Computed values

Compound & System & Method & Remark & Result \\
\hline
amorphous InGaZnO$_{4}$ with a low mass density of 4.75 g cm⁻³ & In atom (bonded to 5 O; 3.79 Å from the defect) at interstitial H (charge -1; as H on metal; nearest metals Ga at 1.6 Å, In at 2.6 Å, Zn at 2.7 Å, In at 3.4 Å and Ga at 3.6 Å) & HSE06 on r2SCAN geometries & such values missed their lab check, which had only other elements; a learned potential made the glass; usually not the lowest form at this charge & ¹¹⁵In quadrupole coupling C_Q (eQV_zz/h) 338 MHz \\
a-InGaZnO (In:Ga:Zn = 5:1:6) & In atom (bonded to 5 O; 2.61 Å from the defect) at an O vacancy holding one H (charge -1; as H on metal; the missing O was bonded to 2 In and 2 Zn; nearest metals In at 1.6 Å, In at 1.9 Å, In at 2.5 Å, Zn at 2.5 Å and Zn at 2.8 Å) & HSE06 on r2SCAN geometries & such values missed their lab check, which had only other elements; a learned potential made the glass; it may ionize in a larger cell; metals trap two of the electrons, and in HSE06 such forms are almost never as stable as charge +1; includes a lasting rearrangement of the glass & ¹¹⁵In quadrupole coupling C_Q (eQV_zz/h) -171 MHz \\
a-In-Zn-O (cation ratio In:Zn = 5:1) & In atom (bonded to 6 O; 3.58 Å from the defect) at an O vacancy (charge 0; the missing O was bonded to 3 In and 1 Zn; nearest metals In at 1.8 Å, Zn at 2.4 Å, In at 2.6 Å, In at 2.7 Å and In at 3.0 Å) & LAK on r2SCAN geometries & such values missed their lab check, which had only other elements; a learned potential made the glass; it may ionize in a larger cell & ¹¹⁵In quadrupole coupling C_Q (eQV_zz/h) -181 MHz \\
amorphous In-Ga-Zn oxide (In:Ga:Zn = 10:1:1) & In atom (bonded to 5 O; to 6 O without the defect; 2.24 Å from the defect) at an O vacancy holding one H (charge -1; as H on metal; the missing O was bonded to 3 In; nearest metals Ga at 1.6 Å, In at 2.1 Å, In at 2.1 Å, In at 2.2 Å and In at 3.9 Å) & r2SCAN & such values missed their lab check, which had only other elements; a learned potential made the glass; it may ionize in a larger cell; metals trap two of the electrons, and in HSE06 such forms are almost never as stable as charge +1 & ¹¹⁵In quadrupole coupling C_Q (eQV_zz/h) -255 MHz; EFG tensor asymmetry 0.85 \\
a-In-Ga-O (cation ratio In:Ga = 1:1) & In atom (neighbours O at 2.07, 2.12, 2.16, 2.22, 2.42 and 2.48 Å; nearest metal Ga at 3.01 Å; 2.65 Å from the defect) at an O vacancy (charge +2; the missing O was bonded to 2 In and 1 Ga; nearest metals Ga at 2.5 Å, In at 2.5 Å, In at 2.6 Å, Ga at 2.7 Å and In at 3.4 Å) & r2SCAN & such values missed their lab check, which had only other elements; a learned potential made the glass & ¹¹⁵In quadrupole coupling C_Q (eQV_zz/h) 329 MHz; EFG tensor asymmetry 0.64 \\
a-InGaZnO (In:Ga:Zn = 2:1:2) & In atom (with a share of the trapped electrons; neighbours O at 2.17, 2.17, 2.37, 2.47 and 2.56 Å; nearest metal In at 2.79 Å; 3.9 Å from the defect) at an O vacancy holding one H (charge -1; as H on metal; the missing O was bonded to 1 In, 1 Ga and 1 Zn; nearest metals Ga at 1.9 Å, Zn at 1.9 Å, In at 2.2 Å, In at 3.5 Å and Ga at 3.5 Å) & LAK on r2SCAN geometries & such values missed their lab check, which had only other elements; a learned potential made the glass; it may ionize in a larger cell; metals trap two of the electrons, and in HSE06 such forms are almost never as stable as charge +1 & ¹¹⁵In quadrupole coupling C_Q (eQV_zz/h) -354 MHz; EFG tensor asymmetry 0.59 \\
a-InGaZnO (In:Ga:Zn = 2:1:1) & In atom (bonded to 6 O at 2.10 to 2.50 Å), pristine structure from quench run 7 & HSE06 on r2SCAN geometries & such values missed their lab check, which had only other elements; a learned potential made the glass & ¹¹⁵In quadrupole coupling C_Q (eQV_zz/h) 268 MHz \\
amorphous In-Ga-Zn oxide (In:Ga:Zn = 1:2:1) & In atom (neighbours O at 2.06, 2.12, 2.18, 2.31 and 2.63 Å; H at 1.76 Å; nearest metal Ga at 3.12 Å; 1.76 Å from the defect) at an O vacancy holding two H (charge +2; as one H on metal and a hydroxyl; the missing O was bonded to 2 In, 1 Ga and 1 Zn; nearest metals Zn at 2.0 Å, Ga at 2.1 Å, In at 2.5 Å, In at 2.9 Å and Ga at 3.2 Å) & LAK on r2SCAN geometries & such values missed their lab check, which had only other elements; a learned potential made the glass & ¹¹⁵In quadrupole coupling C_Q (eQV_zz/h) -345 MHz; EFG tensor asymmetry 0.46 \\
a-In-Ga-O (cation ratio In:Ga = 3:1) & In atom (bonded to 6 O; 3.93 Å from the defect) at an O vacancy (charge +2; the missing O was bonded to 1 In and 2 Ga; nearest metals Ga at 2.1 Å, In at 2.3 Å, Ga at 2.8 Å, In at 3.4 Å and Ga at 3.4 Å) & HSE06 on r2SCAN geometries & such values missed their lab check, which had only other elements; a learned potential made the glass; includes a lasting rearrangement of the glass & ¹¹⁵In quadrupole coupling C_Q (eQV_zz/h) -280 MHz \\
a-InGaZnO (In:Ga:Zn = 1:1:4) & In atom (neighbours O at 2.11, 2.14, 2.20 and 2.28 Å; H at 1.80 Å; nearest metal Zn at 3.19 Å; 1.76 Å from the defect) at an O vacancy holding one H (charge +1; as H on metal; the missing O was bonded to 1 In, 1 Ga and 1 Zn; nearest metals In at 1.8 Å, Zn at 2.5 Å, Ga at 2.6 Å, In at 3.2 Å and Zn at 3.4 Å) & r2SCAN & such values missed their lab check, which had only other elements; a learned potential made the glass & ¹¹⁵In quadrupole coupling C_Q (eQV_zz/h) -222 MHz; EFG tensor asymmetry 0.49 \\
a-InGaZnO (In:Ga:Zn = 1:1:2) & In atom (bonded to 5 O at 2.04 to 2.29 Å), pristine structure from quench run 4 & HSE06 on r2SCAN geometries & such values missed their lab check, which had only other elements; a learned potential made the glass & ¹¹⁵In quadrupole coupling C_Q (eQV_zz/h) -269 MHz \\
a-InGaZnO (In:Ga:Zn = 4:2:3) & In atom (bonded to 5 O; 3.59 Å from the defect) at an O vacancy holding one H (charge +1; as H on metal; the missing O was bonded to 2 In and 1 Zn; nearest metals In at 2.0 Å, Zn at 2.1 Å, In at 2.1 Å, Ga at 3.5 Å and In at 3.5 Å) & HSE06 on r2SCAN geometries & such values missed their lab check, which had only other elements; a learned potential made the glass & ¹¹⁵In quadrupole coupling C_Q (eQV_zz/h) -172 MHz \\
a-InGaZnO (In:Ga:Zn = 1:3:2) & In atom (with a share of the trapped electrons; neighbours O at 2.11, 2.19 and 2.33 Å; nearest metal Ga at 2.99 Å; 2.05 Å from the defect) at an O vacancy holding one H (charge -1; as H on metal; the missing O was bonded to 2 In and 1 Ga; nearest metals Ga at 1.8 Å, In at 1.8 Å, In at 2.0 Å, Ga at 3.2 Å and Ga at 3.2 Å) & r2SCAN & such values missed their lab check, which had only other elements; a learned potential made the glass; it may ionize in a larger cell; metals trap two of the electrons, and in HSE06 such forms are almost never as stable as charge +1 & ¹¹⁵In quadrupole coupling C_Q (eQV_zz/h) -337 MHz; EFG tensor asymmetry 0.47 \\
a-In-Zn-O (cation ratio In:Zn = 1:1) & In atom (bonded to 5 O and 1 H; to 6 O without the defect; 1.95 Å from the defect) at an O vacancy holding one H (charge -1; as H on metal; the missing O was bonded to 3 In and 1 Zn; nearest metals In at 1.7 Å, In at 2.3 Å, In at 2.5 Å, In at 2.5 Å and Zn at 3.5 Å) & r2SCAN & such values missed their lab check, which had only other elements; a learned potential made the glass; it may ionize in a larger cell; metals trap two of the electrons, and in HSE06 such forms are almost never as stable as charge +1 & ¹¹⁵In quadrupole coupling C_Q (eQV_zz/h) 111 MHz; EFG tensor asymmetry 0.54 \\
a-InGaZnO (In:Ga:Zn = 3:2:1) & In atom (bonded to 6 O; 3.74 Å from the defect) at an O vacancy holding one H (charge -1; as H on metal; the missing O was bonded to 2 In, 1 Ga and 1 Zn; nearest metals Ga at 2.1 Å, In at 2.1 Å, Zn at 2.4 Å, In at 2.5 Å and In at 3.6 Å) & LAK on r2SCAN geometries & such values missed their lab check, which had only other elements; a learned potential made the glass; metals trap two of the electrons, and in HSE06 such forms are almost never as stable as charge +1; includes a lasting rearrangement of the glass & ¹¹⁵In quadrupole coupling C_Q (eQV_zz/h) 139 MHz \\
a-InGaZnO (In:Ga:Zn = 2:2:1) & In atom (bonded to 6 O; 3.73 Å from the defect) at interstitial H (charge -1; as H on metal; nearest metals Ga at 1.7 Å, Zn at 1.7 Å, In at 3.0 Å, Ga at 3.0 Å and In at 3.2 Å) & HSE06 on r2SCAN geometries & such values missed their lab check, which had only other elements; a learned potential made the glass; usually not the lowest form at this charge; includes a lasting rearrangement of the glass & ¹¹⁵In quadrupole coupling C_Q (eQV_zz/h) 204 MHz \\
a-InGaZnO (In:Ga:Zn = 3:1:1) & In atom (bonded to 5 O; 3.47 Å from the defect) at interstitial H (charge -1; as H on metal; nearest metals Zn at 1.7 Å, In at 1.9 Å, Zn at 2.3 Å, In at 2.7 Å and In at 3.3 Å) & HSE06 on r2SCAN geometries & such values missed their lab check, which had only other elements; a learned potential made the glass; usually not the lowest form at this charge; includes a lasting rearrangement of the glass & ¹¹⁵In quadrupole coupling C_Q (eQV_zz/h) 213 MHz \\
amorphous In-Ga-Zn oxide (In:Ga:Zn = 3:1:2) & In atom (bonded to 5 O at 2.02 to 2.24 Å), defect-free, quenched sample 4 & LAK on r2SCAN geometries & such values missed their lab check, which had only other elements; a learned potential made the glass & ¹¹⁵In quadrupole coupling C_Q (eQV_zz/h) -104 MHz \\
amorphous In-Ga oxide (In:Ga = 1:2) & In atom (bonded to 6 O; 3.96 Å from the defect) at an O vacancy (charge 0; the missing O was bonded to 1 In and 2 Ga; nearest metals Ga at 1.6 Å, Ga at 1.8 Å, In at 2.2 Å, Ga at 3.2 Å and Ga at 3.5 Å) & r2SCAN & such values missed their lab check, which had only other elements; a learned potential made the glass & ¹¹⁵In quadrupole coupling C_Q (eQV_zz/h) -327 MHz; EFG tensor asymmetry 0.54 \\
a-InGaZnO (In:Ga:Zn = 2:1:3) & In atom (bonded to 6 O; 2.62 Å from the defect) at interstitial H (charge -1; as a hydroxyl; nearest metals Zn at 2.4 Å, Zn at 2.5 Å, In at 2.6 Å, In at 2.6 Å and In at 2.7 Å) & r2SCAN & such values missed their lab check, which had only other elements; a learned potential made the glass; metals trap two of the electrons, and in HSE06 such forms are almost never as stable as charge +1; includes a lasting rearrangement of the glass & ¹¹⁵In quadrupole coupling C_Q (eQV_zz/h) 118 MHz; EFG tensor asymmetry 0.78 \\
a-In$_{2}$O$_{3}$ & In atom (bonded to 5 O at 2.09 to 2.22 Å), pristine structure from quench run 2 & LAK on r2SCAN geometries & such values missed their lab check, which had only other elements; a learned potential made the glass & ¹¹⁵In quadrupole coupling C_Q (eQV_zz/h) 220 MHz \\
amorphous In-Ga-Zn oxide (In:Ga:Zn = 1:4:1) & In atom (with a share of the trapped electrons; neighbours O at 2.11, 2.14, 2.15, 2.31 and 2.51 Å; nearest metal In at 2.92 Å; 2.91 Å from the defect) at interstitial H (charge -1; as a hydroxyl; nearest metals Ga at 2.4 Å, Zn at 2.6 Å, In at 2.8 Å, In at 2.9 Å and Ga at 3.2 Å) & r2SCAN & such values missed their lab check, which had only other elements; a learned potential made the glass; metals trap two of the electrons, and in HSE06 such forms are almost never as stable as charge +1 & ¹¹⁵In quadrupole coupling C_Q (eQV_zz/h) 314 MHz; EFG tensor asymmetry 0.26 \\
a-In-Zn-O (cation ratio In:Zn = 2:1) & In atom (bonded to 4 O; to 5 O without the defect; 2.74 Å from the defect) at an O vacancy (charge +2; the missing O was bonded to 3 In and 1 Zn; nearest metals In at 2.1 Å, In at 2.2 Å, Zn at 2.3 Å, In at 2.7 Å and Zn at 3.2 Å) & LAK on r2SCAN geometries & such values missed their lab check, which had only other elements; a learned potential made the glass; includes a lasting rearrangement of the glass & ¹¹⁵In quadrupole coupling C_Q (eQV_zz/h) -339 MHz \\
a-InGaZnO (In:Ga:Zn = 4:1:1) & In atom (bonded to 5 O at 2.06 to 2.21 Å), pristine structure from quench run 4 & LAK on r2SCAN geometries & such values missed their lab check, which had only other elements; a learned potential made the glass & ¹¹⁵In quadrupole coupling C_Q (eQV_zz/h) 53 MHz \\